Calculated properties

formula, space group, method, theoretical E_g (direct) [eV]
orthorhombic caesium peroxide, "Immm, #71", r²SCAN+rVV10, 2.16